First-principles data

formula & symmetry & functional & calculated band gap [eV] \\
\hline
C$_{20}$H$_{20}$F$_{6}$PS$_{12}$ & P1, No. 1 & r²SCAN+rVV10 & 0.00 \\
Na$_{2}$NpPuN$_{4}$ & P2/m, No. 10 & hybrid DFT (HSE06) & 1.28 \\